DFT results

ThCoBi in F-43m by r2SCAN => formation enthalpy -0.44 eV per atom
ZnRuNiY2 in Imm2 by r2SCAN => volume-normalised absorption cross-section of a small spherical particle in water over 400–700 nm 13 μm²/μm³, volume-normalised absorption cross-section of a small spherical particle in water over 700–1350 nm 5.6 μm²/μm³
Ni2ZrSi in P63/mmc by r2SCAN => ε″ (interband, 0.5 eV) 5.3, ε″ (interband, 0.75 eV) 22, ε″ (interband, 1 eV) 34, ε″ (interband, 1.25 eV) 27, ε″ (interband, 1.5 eV) 18, ε″ (interband, 2 eV) 13
Rb2O2Br in C2/m by r2SCAN+rVV10 => convex hull distance ΔE_hull 25 meV per atom, E_coh 3.13 eV per atom, density 3.37 g/cm³
Sr2Ag5Zn12 in R-3m by r2SCAN => atomic volume 17.7 Å³ per atom
WBiSbO6 in C2 by r2SCAN shifted to the HSE06 gap => refractive index n (λ → ∞) 2.28, optical permittivity ε_opt 5.18, index of refraction at 589 nm 2.36, double refraction at long wavelengths 0.056, birefringence at 589 nm 0.069, Abbe number Vd 22
TaLiSeS in P6_3mc by r2SCAN => mean atoms-in-molecules (AIM) charge on Li 0.89 e, mean atoms-in-molecules (AIM) charge on Ta 1.51 e, mean atoms-in-molecules (AIM) charge on Se -1.12 e, mean atoms-in-molecules (AIM) charge on S -1.29 e
C3HI2NS in P2_1/c by r2SCAN+rVV10 => effective electron mass in the b direction 1.5 m_e, effective mass of electrons in the [10−1] direction 2.3 m_e, effective mass of electrons at an angle of 6° to [101] 6.0 m_e
ScZrAuZn in Pmm2 by r2SCAN => EFG Vzz (Sc) -0.65 ×10²¹ V/m², Sc quadrupolar asymmetry parameter ηQ 0.07, size of the Sc NMR quadrupolar coupling CQ 3.46 MHz, highest nuclear quadrupole resonance frequency of scandium 0.742 MHz, EFG Vzz (Zr) 1.04 ×10²¹ V/m², Zr quadrupolar asymmetry parameter ηQ 0.66
Cu2AgFrCl4 in I222 by r2SCAN+rVV10 shifted to the HSE06 gap => refractive index n (λ → ∞) 1.78, optical permittivity ε_opt 3.17, index of refraction at 589 nm 1.82, double refraction at long wavelengths 0.022, birefringence at 589 nm 0.027, Abbe number Vd 30
InZr4C2As in P-6m2 by r2SCAN => unscreened free-carrier plasma energy ħω_p 3.95 eV, lowest principal unscreened plasma frequency 1.89 eV, lowest plasmon energy 18.30 eV, solar absorptivity of the opaque material 49 %, luminous transmittance of a 10 nm thick film 29 %, bandwidth of hyperbolic dispersion 0.00 eV
CaAu8Sb3 in P1 by r2SCAN => nearest-neighbour spacing d(Au–Au) 2.79 Å, shortest Au–Sb bond length 2.80 Å, shortest Ca–Au bond length 3.07 Å